First-principles data

- Ti₂AlC (P6₃/mmc), He diffusing interstitially, in the fastest direction, within the (001) plane: r2SCAN + harmonic transition-state theory (remark: not checked against measurements) log₁₀[D(100 °C)/(m² s⁻¹)] -12.8, log₁₀[D(400 °C)/(m² s⁻¹)] -10.0, log₁₀[D(800 °C)/(m² s⁻¹)] -8.8, Arrhenius activation energy E_a of diffusion at 400 °C 0.46 eV, log10 of the diffusion pre-exponential factor D_0 (m²/s) at 400 °C -6.6
- 2H-CdSe (P6₃mc) doped with I at 6.25% of the Se sites (1.1×10²¹ I per cm³), periodic array of neutral dopants, at the undoped r2SCAN+rVV10 lattice, no spin-orbit coupling: LAK on r2SCAN geometries (remark: the same calculation in HSE06 missed its lab check) calculated doping-induced band gap change between the host-like band edges 0.001 eV
- Ti(CH₃)Cl₃* → TiCl₃* + CH₃* on Al₃Ti(110) with Al termination and a CH₃CH(CH₂)CH₃ precoverage of 3.6 per nm², 1.4 nm² cell: r2SCAN+rVV10//rev-vdW-DF2 (remark: the same calculation in rev-vdW-DF2 missed its lab check on clean surfaces' barriers; the barrier may be too high, as the path starts above the reactants' lowest state; the layer rearranges into a higher form than its reference, and a lower one may exist; a lower path may have been missed; DFT didn't follow the whole path) activation energy (E_a) relative to the adsorbed reactant state 1.05 eV, saddle-point energy with respect to the gaseous reactant 0.50 eV
- 2L MoSSe (SeMoS–SMoSe, AbA BcB stacking), under a vertical pressure of 1 GPa, sites lettered from the bottom, anions in capitals: DFT-LDA (remark: not checked against measurements) valence band maximum with respect to the top-surface vacuum level -4.683 eV, CBM energy referenced to the top-surface vacuum level -4.021 eV
- dissociation of adsorbed CH₃CH₂OH into adsorbed CH₃CH₂O and H on Ir(111) at an EtCp precoverage of 1.9 nm⁻², 1.61 nm² cell: rev-vdW-DF2 (remark: this method missed its lab check on clean surfaces' barriers; any barrier to entering the layer is left out) saddle-point energy with respect to the gaseous reactant 0.02 eV
- the reaction Al(iPr-amd)Cl* → Al(iPr-amd)* + Cl* on Al/Cu-terminated η2-CuAl(001) (axes b < c < a), iPr-amd: N,N'-diisopropylacetamidinate: r2SCAN+rVV10//rev-vdW-DF2 (remark: this method puts whole depositions too far uphill) surface reaction energy ΔE, each adsorbate in its own cell 0.89 eV
- Si(111):Cl with a single Cl on every topmost Si atom, F atom (bonded to Si of the surface; F-surface Si 1.64 Å) of reacted F2 (split into 2 × F (on Si)), coverage 0.87 per nm²: r2SCAN+rVV10 (remark: other products may be lower) z − z(top heavy atom of the adsorbate-free surface) -3.8 angstrom
- pristine Cu(111), C atom (in C4CoO4; bonded to O and Co; one of 2 alike) of reacted Co2(CO)8 (split into 2 × C4CoO4 (on Cu)), coverage 1.14 per nm²: RPBE ΔSCF on r2SCAN+rVV10 geometries (remark: not checked against measurements; other products may be lower) core-level C 1s binding-energy shift (relative to C bonded to O and Co in gaseous Co2(CO)8, a mean over 6 such atoms, after adding the adsorbate-free surface's work function) -2.31 eV
- the transition state of the gas-phase ligand exchange Ta(CH3O)5 + SiH2Cl2 → Ta(CH3O)4Cl + SiH2ClOCH3, singlet path, step 2 of 2: ωB97X-D3(BJ) d(Ta–O) for the bond broken by the reaction 2.18 angstrom, Mayer bond index of the Ta-O bond that the reaction cleaves 0.40, d(Si–Cl) for the bond broken by the reaction 2.28 angstrom, Mayer bond index of the Si-Cl bond that the reaction cleaves 0.72, tantalum–chlorine distance for the bond that the reaction forms 2.59 angstrom, tantalum-chlorine bond order from Mayer analysis for the bond that the reaction forms 0.46
- an antiparallel bilayer of SnS2 sliding from AbC AcB to AbC BaC stacking, under a vertical pressure of 4 GPa, sites lettered from the bottom, anions in capitals: optB86b-vdW (remark: not checked against measurements) peak interlayer shear stress τ_max 1154 MPa
- second intermediate in the aqueous cleavage of the Si-O bond of Si(OH)2-O in the ring Si(OH)2O(SiH2O)3 (a cluster model of SiO2) by H3PO4 with H3O⁺, 3 further explicit waters, etchant at 1 mol/L, its parts already together, associative path; at this point: adduct: B3LYP-D4/C-PCM Si–O(leaving group) distance 1.714 angstrom
- (101) surface of α-cristobalite SiO₂ with 4.9 Q³ silanols per nm², reaction Mg-O-H* + TiCl4 → Mg-O-TiCl3* + HCl (next cycle's ligand exchange; following O-H* + MgCp2 → O-Mg(C5H5)* + CpH and then O-Mg(C5H5)* + H2O → O-Mg(OH)* + CpH; the grafted Mg is bonded to two O and one OH of the surface), 1.63 nm² cell: transition-state theory on RPBE//r2SCAN+rVV10 (remark: r2SCAN+rVV10 missed its lab check on barriers; other bonds change too; the reference surface relaxed to a lower form; the starting fragment isn't quite the equation's) log10 k for the surface reaction of the adsorbed reactant (k in s⁻¹, 100 °C) 7.5, log10 k for the surface reaction of the adsorbed reactant (k in s⁻¹, 200 °C) 8.6, log10 k for the surface reaction of the adsorbed reactant (k in s⁻¹, 300 °C) 9.3, log10 k for the surface reaction of the adsorbed reactant (k in s⁻¹, 400 °C) 9.8
- non-crystalline Hf₂Si₂O₅N₂, reaction Hf-O + NH3 → Hf-NH2 + H-O of one molecule with one Hf-O bond, at one 1.96 Å bond picked for a low product, with the attacked Hf bonded to 6 O, and the leaving O to 2 Hf at an angle of 147° to the bond: r2SCAN+rVV10 (remark: a learned potential made the glass; other bonds change too) ZPE(pre-reaction complex) − ZPE(free molecule) − ZPE(empty glass) 0.13 eV
- clean (001) surface of GaAs in the c(4×4)β structure, reaction SbH3(g) → SbH2* + H* (dissociative adsorption) at the two atoms of one dimer (bare As and bare As), the dimer is the middle one of its block, 1.28 nm² cell: r2SCAN+rVV10 (remark: this method missed its lab check on barriers) E_a from the adsorbed state 1.37 eV, apparent barrier referenced to separated reactants 1.05 eV, energetic span δE, max(E_j − E_i) with state j after state i 1.37 eV
- reaction AlCpCl* → AlCl* + (Cp)* on Al/Ir-terminated IrAl(110): harmonic transition-state theory on RPBE//rev-vdW-DF2 (remark: an adsorbate's ring lies on the surface, and has nearly left its metal) log10(k_f/s⁻¹) at 200 °C 9.6, log10(k_f/s⁻¹) at 300 °C 10.3, log10(k_f/s⁻¹) at 400 °C 10.8
- aminated m-HfO₂(001) with 3.8 bridging NH₂/nm² and 3.8 bridging OH/nm², surface Hf atom (bonded to 5 O and N, and to Cl of the adsorbate; 1.2 Å below the adsorbate-free surface's top heavy atom) beside intact adsorbed MoO2Cl2, coverage 0.95 per nm²: r2SCAN ΔSCF on r2SCAN+rVV10 geometries (remark: its lab check passed, but had no case like this; the surface is metastable, as it has a lower form; its calibration, in a metal, may not carry over; less sure for a transition metal in a compound) BE(Hf 4f7/2) relative to E_vac of the surface prior to adsorption (single-line experimental calibration) 20.84 eV
- gaseous ZnMe(dmp), name: (3-dimethylaminopropyl)(methyl)zinc: binary-encounter-Bethe (BEB) theory on G0W0 levels//ωB97X-D3(BJ) (remark: not checked against measurements) total electron-impact ionization cross section at 10 eV 0.431 Å², total electron-impact ionization cross section at 12 eV 1.19 Å², total electron-impact ionization cross section at 15 eV 3.47 Å², total electron-impact ionization cross section at 20 eV 8.22 Å², total electron-impact ionization cross section at 30 eV 15.4 Å², total electron-impact ionization cross section at 50 eV 21.5 Å²
- freestanding (010)-oriented ZrO₂ thin film 6 cation layers thick, cut from the ferroelectric orthorhombic Pca2_1 phase, polar axis c, 2×1 cell, bare, doped with 1 Al for Zr and 1 interstitial H per 54 Å² cell, dopants in the middle layers: r2SCAN on r2SCAN+rVV10 geometries (remark: not checked against measurements) E_sol (from α-Al2O3 and H₂O, releasing m-ZrO₂) 0.317 eV per Al, magnitude of the dopant-induced change in the vacuum potential step across the slab 0.10 eV
- polar orthorhombic (Pca21) ZrO₂ with La on 3.12% of the cation sites and Cl on 1.56% of the anion sites, stress-free, one quasi-random Zr31LaO63Cl cell: r2SCAN+rVV10 average Bader charge of La 2.15 e
- 4H-SiC (P63mc), Cl on C's site next to vanadium (V, which isn't a vacancy) on Si's site, 4H polytype, charge +3, spin 1/2, on the quasi-cubic site of C and the quasi-cubic site of Si, about Cs symmetry, nucleus: C with 3 Si at 1.87 to 1.92 Å and 1 V at 1.88 Å, 1.88 Å from the atom with the most spin: DD-PBE0 on HSE06 geometries ¹³C Fermi contact term a -14.8 MHz, b(¹³C) (where A∥ = a + 2b) -1.86 MHz, N↑ − N↓ in the atom's Voronoi cell -0.041 electrons
- α-In₂Se₃-like In₂Te₃ homobilayer in AcBbA BcCaB registry (bottom layer tetrahedral side up, top layer tetrahedral side down), sites lettered from the bottom, anions in capitals: rev-vdW-DF2 (remark: not checked against measurements; a layer's own planes slip at some shifts, so it may keep its form only by symmetry) valence band maximum with respect to the top-surface vacuum level -5.631 eV, CBM energy referenced to the top-surface vacuum level -5.288 eV
- a single Rh adatom on Zn(0001): RPBE (remark: the same calculation in r2SCAN+rVV10 missed its lab check on metal adatoms; the adatom is partly embedded, or the surface buckles under it) ΔE_ads from the free atom (negative = exothermic) -3.951 eV
- amorphous oxide of Ga and Zn in the atomic ratio 1:1, O atom (of a hydroxyl; neighbours Ga at 1.89 Å (which has 4 O), Zn at 2.01 Å (4 O), Zn at 2.25 Å (4 O); H at 1.011 Å; 1.01 Å from the defect) at interstitial H (charge +1; as a hydroxyl; nearest metals Ga at 2.3 Å, Zn at 2.4 Å, Zn at 2.5 Å, Ga at 2.7 Å and Ga at 2.8 Å): LAK ΔSCF on r2SCAN geometries (remark: a learned potential made the glass; without the cell's charged background, about 0.2 eV higher per unit of positive charge) O 1s binding energy relative to the average for oxygen in the defect-free film 1.61 eV
- interstitial O near the interface of orthorhombic Hf0.5Zr0.5O2(100) on amorphous SiO2, 0.5 Å into the amorphous SiO2 from interface 2, bonded to 1 O + 1 Zr at charge 0, bonded to 1 Hf + 1 Si + 1 Zr at charge -2: r²SCAN (remark: one site in one model; a metastable level in HSE06; the defect moves or rebonds away from this site; the same calculation in HSE06 missed its lab check) defect charge transition energy (0/-1) above the valence band edge of orthorhombic Hf₀.₅Zr₀.₅O₂ 0.85 eV, defect charge transition energy (-1/-2) above the valence band edge of orthorhombic Hf₀.₅Zr₀.₅O₂ 0.90 eV
- AuAl2 (Fm-3m), P migration by the interstitial mechanism, at rest P takes a site of Au and pushes that atom out, under 1 bar of P2, as if the solution stayed dilute and no compound formed: PBEsol + harmonic transition-state theory on rescaled r2SCAN geometries and vibrations (remark: not checked against measurements; the lowest interstitial has a host atom off its site, which may take a high barrier to reach; in the undisturbed crystal it would dissolve less, bind to vacancies more strongly and perhaps move faster; reaching this path from the most stable site may cost more) log10 permeability in atoms/(m·s) at 100 °C -2.0, log10 permeability in atoms/(m·s) at 400 °C 7.1, log10 permeability in atoms/(m·s) at 800 °C 11.4
- hydrogen-containing amorphous carbon (36 at.% H, cell formula C₉₆H₅₄), reaction C=C + HCl → C(Cl)-CH of one molecule with one C=C bond, mean over 3 typical bonds: PBE0-D3(BJ) on r2SCAN+rVV10 geometries (remark: the same calculation in r2SCAN+rVV10 missed its lab check on reaction energies; the glass is a bond-switching model) Δ_rE relative to the infinitely separated molecule and glass, negative if exoergic 1.03 eV
- TiSi₂ (titanium disilicide) (Cmcm), Co diffusion via vacancies, on Ti's site, paired with a vacancy of Ti, axes a < c < b: optB86b-vdW on r2SCAN geometries (remark: not checked against measurements) impurity–vacancy binding energy (positive if attractive) 0.14 eV
- RuO₂ (ruthenia) (P4₂/mnm), Cᵢ center, most stable site, C taken from diamond: PBEsol on rescaled r2SCAN geometries (remark: not checked against measurements; run without spin, though r2SCAN would give the crystal moments) energy of solution ΔE_sol (ZPE not included) 3.01 eV
- SiO₂ on the polar planes of Al₀.₂₅Ga₀.₇₅N, Ga atom (bonded to 3 N at 1.93 to 2.00 Å and 1 O at 2.10 Å; 0.0 Å from the defect's centre; 0.7 Å into the Al0.25Ga0.75N from the interface at the metal face (0001) of Al0.25Ga0.75N) at a Ga dangling bond (backed by three N) (charge +1; 0.7 Å into the Al0.25Ga0.75N from the interface at the metal face (0001) of Al0.25Ga0.75N) in a stack: PBEsol ΔSCF on HSE06 geometries (remark: atoms' shifts narrowly missed their lab check; one small model of the interface) Ga 2p core-level shift relative to the mean binding energy inside defect-free Al₀.₂₅Ga₀.₇₅N 1.15 eV, Ga 2p ΔBE (initial-state part, ref. mean BE inside Al₀.₂₅Ga₀.₇₅N without the defect) 0.95 eV, screening part of ΔBE(Ga 2p) vs. avg. BE inside defect-free Al₀.₂₅Ga₀.₇₅N 0.20 eV
- Zr adatom on W(110): r2SCAN+rVV10 d_TS(ad–W), shortest, lowest-barrier hop 2.60 angstrom, height h at the TS of the most favorable hop, above the top atom of the clean surface 2.14 angstrom, Bader charge at the saddle point of the lowest-barrier hop 0.91 e, absolute value of the Hirshfeld-projected spin moment on the adatom, easiest-hop TS 0.55 μ_B
- gas-phase abstraction Al(CH3CH(CH3)O)(CH3)2 + NH2 → Al(CH3CH(CH3)O)(CH2)(CH3) + NH3: ωB97M-V//ωB97X-D3(BJ) molar reaction enthalpy Δ_rH at T = 298 K -32.7 kJ/mol, Δ_rG(100 °C, 1 bar) -30.9 kJ/mol, Δ_rG(200 °C, 1 bar) -30.8 kJ/mol, Δ_rG(300 °C, 1 bar) -30.8 kJ/mol, Δ_rG(400 °C, 1 bar) -30.8 kJ/mol
- reactant complex of the gas-phase ligand exchange ScCp2Cl + SiH3N(CH3)2 → Sc(N(CH3)2)Cp2 + SiH3Cl, singlet: PW6B95-D3(BJ)//ωB97X-D3(BJ) (remark: not checked against measurements) ΔH(298 K) relative to separated reactants -67.6 kJ/mol